When Sn on Si's site near Si on Co's site in cubic CoSi2 [Fm-3m, No. 225] is calculated with RPBE (remark: not checked against measurements), the formation energy relative to that of Sn on Co's site is -0.39 eV.